{"compound": "aluminum nitride", "system": "Be-Ge pair (Be_Al–Ge_Al), charge -1, spin 1/2, about Cs symmetry, nucleus: Al with 4 N at 1.89 to 1.91 Å, 2.94 Å from the atom with the most spin, mean of 2 alike, the lower in isotropic coupling's size of 2 such", "method": "HSE06 hybrid DFT", "remark": "this charge is never the stable one; the isotropic part lacks core polarization", "²⁷Al isotropic hyperfine coupling constant [MHz]": -8.32, "²⁷Al dipolar hyperfine coupling b (A∥ = a_iso + 2b) [MHz]": 0.32}